{"formula": "YSc2In2N5(100) slab", "sg": "C2/m, monoclinic", "case": "14.0 Å film", "xc": "HSEsol", "remark": "doubtful: the gap is so narrow that the bands may be crossed or inverted", "computed bandgap [eV]": 0.1}
{"formula": "Cs2SnPbBr6", "sg": "P4/mmm", "xc": "r²SCAN", "computed bandgap [eV]": 1.3}
{"formula": "PtCu2(100) slab", "sg": "I4/mmm, tetragonal", "case": "4.1 Å film", "xc": "r²SCAN", "computed bandgap [eV]": 0.0}
{"formula": "SnHf2O6", "sg": "C222", "xc": "HSE06@PBE", "computed bandgap [eV]": 5.4}
{"formula": "chalcopyrite BeSiN2", "sg": "I-42d", "case": "(110) surface, 7.2 Å film", "xc": "rSCAN", "computed bandgap [eV]": 2.8}
{"formula": "Ba2P", "sg": "R-3m, rhombohedral", "xc": "MS2", "computed bandgap [eV]": 0.0}
{"formula": "ordered ScGa0.5Al0.5O3", "sg": "R3, rhombohedral", "xc": "PBE", "computed bandgap [eV]": 3.9}
{"formula": "InGaAlN3", "sg": "P3m1", "xc": "HSE06@PBE", "computed bandgap [eV]": 1.8}
{"formula": "BiSbSeTe2", "sg": "R3m, rhombohedral", "case": "2D sheet, 2 layers", "xc": "HSE06@PBE", "computed bandgap [eV]": 0.7}
{"formula": "KNaTe(001) slab", "sg": "Pnma, orthorhombic", "case": "18.7 Å film", "xc": "HSE06@PBE", "computed bandgap [eV]": 2.5}
{"formula": "ordered Ba0.5Sr0.5TiO3", "sg": "P4/mmm, tetragonal", "xc": "r²SCAN", "computed bandgap [eV]": 2.2, "lab value": "Ba0.5Sr0.5TiO3 (alloy, Pm-3m): optical gap 3.05 eV (film, spin-coated at 5500 rpm on Si(100), annealed 850 C, reflectance Tauc plot)"}
{"formula": "ordered GaSe0.5S0.5", "sg": "C2/m, monoclinic", "xc": "HSE06@PBE", "computed bandgap [eV]": 2.0}